{"compound": "Tl2TiF6(11-20) surface", "space_group": "P-3m1, no. 164", "system": "11.8 Å film", "method": "PBEsol+U", "electron affinity (EA) [eV]": 3.52}
{"compound": "alpha-quartz SiO2", "space_group": "P3221, no. 154", "system": "neutral Si vacancy (V_Si), 27-atom cell, O-rich", "method": "PBE", "energy of formation [eV]": 7.56}
{"compound": "CuAl7", "space_group": "P2/m, no. 10", "system": "neutral Al vacancy (V_Al) (site 1 of 5), 32-atom cell", "method": "PBEsol", "electronic density of states near the Fermi level (within about 0.4 eV) [states/eV per atom]": 0.384}
{"compound": "ordered In0.4Ga0.6P", "space_group": "R3m, no. 160", "method": "LDA", "conduction-band effective mass [mₑ]": 0.12}
{"compound": "ordered Sn0.2Si0.8C", "space_group": "P3m1, no. 156", "system": "B dopant on a C site (B_C) (site 4 of 5), 1 in 15", "method": "PBE", "calculated maximum bandgap in the neighbourhood of the Fermi energy [eV]": 1.138, "calculated energy separation between the highest filled and lowest empty states [eV]": 0.000}
{"compound": "ordered In0.4Al0.6P0.8As0.2(100) surface", "space_group": "Imm2, no. 44", "system": "4.0 Å film", "method": "PET-OMat-S (machine-learned potential)", "surface formation energy [J/m^2]": 0.57}
{"compound": "PtSe2", "system": "two-dimensional structure", "method": "HSE06", "calculated maximum bandgap in the neighbourhood of the Fermi energy [eV]": 2.005, "calculated energy separation between the highest filled and lowest empty states [eV]": 2.005}
{"compound": "rhombohedral KNbO3", "space_group": "R3m, no. 160", "system": "Ti dopant on a Nb site (Ti_Nb), 1 in 7", "method": "PBE", "net spin magnetization integrated over the cell [μ_B]": 0.996, "maximum local spin moment [μ_B]": 0.078}
{"compound": "In6Sb2AsP3", "space_group": "P31m", "method": "PBE+D3", "remark": "doubtful: it includes the strain energy of another functional's geometry", "E_mix (ref. In2AsP and In2SbP, both P3m1) [meV per atom]": -0.962}
{"compound": "CdMgZn4Se6", "space_group": "P3m1, no. 156", "method": "LDA", "conduction-band effective mass [mₑ]": 0.10}
{"compound": "BaTlSiH(11-20) surface", "space_group": "P3m1, no. 156", "system": "11.3 Å film", "method": "HSE06@PBE", "calculated band gap [eV]": 0.80}
{"compound": "CsHgSb", "space_group": "P63/mmc, no. 194", "method": "WC", "calculated energy separation between the highest filled and lowest empty states [eV]": 0.000}